Simulation summary

single Mo atom on freestanding pristine monolayer 1H-WS2 / rev-vdW-DF2 on r2SCAN+rVV10 geometries (remark: the same calculation in r2SCAN+rVV10 missed its lab check; a lower state that displaces an atom of the sheet isn't counted) / −ΔE_ads at the most stable site, relative to the free atom 0.98 eV